## Ba2VS4 (P21/m)
r2SCAN+rVV10 results
E_f: -1.91 eV atom⁻¹

## Au2SiF8 (P-1)
r2SCAN+rVV10 results
compression modulus: 37 GPa

## behierite (BO4Ta)
PBE0, of the electrons alone, at long wavelengths results
refractive index anisotropy (Δn): 0.019
refractive index: 2.100

## B2BaO6Zn2 (P212121), (0 2 1) face
DFT-r2SCAN results
surface formation energy: 0.76 J/m²